First-principles data

Task: estimate the DFT (r2SCAN) result for Al3NiRh2 (space group P4/mmm).
Answer: a-axis length 2.962 angstrom and c-axis length 8.714 angstrom

Q: What does DFT (r2SCAN) give for a substitutional Li impurity at the Pt site (Li_Pt) in PtCs3H5 (space group P4/mbm) (substituted fraction x = 1/4)?
A: The a-axis length is 8.144 angstrom, the c-axis length is 6.358 angstrom, the average distance from the dopant site to its 4 nearest neighbors is 1.801 angstrom and the volumetric strain based on volume per atom is 1.663 %.

Task: estimate the DFT (r2SCAN) result for a substitutional Pb impurity at the Ag site (Pb_Ag) in Ag2Ti3 (space group I4/mmm) (substituted fraction x = 1/18).
Answer: a-axis length 3.245 angstrom, c-axis length 16.29 angstrom, average distance from the dopant site to its 14 nearest neighbors 3.056 angstrom and volumetric strain based on volume per atom 1.148 %

Q: What does hybrid DFT (HSE06) give for a substitutional Sb impurity at the S site (Sb_S) (site 1 of 2) in a sheet of ZrS2Br2 (dopant: Sb, 25%)?
A: The a-axis length is 6.909 angstrom, the b-axis length is 12.61 angstrom, the distance between the outermost atomic planes is 4.276 angstrom, the average nearest-neighbor distance at the doped site is 2.382 angstrom and the change in the in-plane area per atom is 5.554 %.

Task: estimate the DFT-PBEsol result for a thin (110)-oriented layer of InNiPdY (film thickness ~9 Å).
Answer: a-axis length 4.642 angstrom, b-axis length 6.565 angstrom, mean nearest-neighbour (NN) spacing 2.674 angstrom and distance between the outermost atomic planes 7.441 angstrom

Q: What does DFT (r2SCAN) give for a substitutional Si impurity at the Ga site (Si_Ga) (site 3 of 3) in Al5Ga3P4As4 (space group P1) (substituted fraction x = 1/6)?
A: The a-axis length is 3.968 angstrom, the b-axis length is 8.725 angstrom, the c-axis length is 10.37 angstrom, the average distance from the dopant site to its 4 nearest neighbors is 2.340 angstrom and the volumetric strain based on volume per atom is -0.658 %.

Task: estimate the DFT (r2SCAN) result for SnGe2Si4 (space group P1).
Answer: a-axis length 3.980 angstrom, b-axis length 6.924 angstrom and c-axis length 12.04 angstrom

Q: What does DFT-PBEsol give for Cu2Ti (space group Cmcm)?
A: The a-axis length is 7.857 angstrom, the b-axis length is 4.510 angstrom, the c-axis length is 4.348 angstrom, the theoretical density is 7.542 g/cm³, the mean nearest-neighbour (NN) spacing is 2.552 angstrom and the shortest nearest-neighbor distance is 2.551 angstrom.